formula & symmetry & case & functional & remark & E_vac − E_VBM [eV] & experiment \\
\hline
barium tritelluride(100) surface & P4̄2₁m, No. 113 & 15.8 Å thin film & HSE06 hybrid DFT & doubtful: the k-mesh, or the interpolation on it, may be too coarse & 5.37 & - \\
VCr3O4Br4 & - & sheet & PBE+rVV10L+U & - & 6.15 & - \\
In₅P₃Sb₂(112̄0) surface & R3m, No. 160 & 6.5 Å thin film & PBE0 & - & 5.63 & - \\
B₆N₃AsP₂(101̄0) surface & P31m, No. 157 & 8.7 Å thin film & DFT (PBE) & - & 4.44 & - \\
ZnSnBi2 & R3m & (11-20) surface, 4.6 Å film & DFT (PBEsol) & - & 4.43 & - \\
In2GaSb3 & P3m1 & (11-20) surface, 6.8 Å film & AM05 & - & 4.47 & - \\
zinc-blende SiGe & F-43m & (110) surface, 7.9 Å film, hydrogen-capped & HSE06 hybrid DFT & - & 5.04 & - \\
HgTe & F-43m & (110) surface, 9.3 Å film & DFT (PBEsol) & - & 4.88 & HgTe (F-43m): ionisation energy 5.5 eV (photoelectric threshold) \\